Simulation summary

## alpha-quartz silica (P3$_{2}$21, trigonal), carbon–potassium defect pair ($\mathrm{C_{Si}}$–$\mathrm{K_{i}}$), charge +1, atom: C with 4 O at 1.36 to 1.43 Å and 1 K at 2.95 Å, part of the defect
r2SCAN ΔSCF results
remark: such values missed their lab check
C 1s core-level shift with respect to C_Si in the 0 charge state: 0.94 eV
initial-state C 1s binding-energy shift with respect to the C_Si defect with charge 0: 0.97 eV
C 1s XPS shift due to final-state effects (referenced to carbon substituting for silicon in the 0 charge state): -0.03 eV